Calculations on ordered Ta0.75Nb0.25C (Cmmm, #65) with the Boltzmann equation for a metal (r2SCAN, scaled by Ziman's formula, with PBEsol's spin-orbit correction) yield a phonon-limited resistivity at 77 K by Ziman's formula in r2SCAN, with any correction for spin-orbit coupling of 3.58 μΩ cm.
With the Boltzmann equation for a metal (r2SCAN, scaled by Ziman's formula, with PBEsol's spin-orbit correction), we obtain for Hf2ZrAlN (Cmcm) a phonon-limited resistivity at 77 K by Ziman's formula in r2SCAN, with any correction for spin-orbit coupling of 4.04 μΩ cm.
With the Boltzmann equation for a metal (r2SCAN, scaled by Ziman's formula, with PBEsol's spin-orbit correction), we obtain for post-perovskite NaIrO3 a phonon-limited resistivity at 77 K by Ziman's formula in r2SCAN, with any correction for spin-orbit coupling of 4.91 μΩ cm.
With the Boltzmann equation for a metal (r2SCAN, scaled by Ziman's formula, with PBEsol's spin-orbit correction), we obtain for WSi (P213) (spin-orbit: if heavy) a phonon-limited resistivity at 77 K by Ziman's formula in r2SCAN, with any correction for spin-orbit coupling of 16.05 μΩ cm.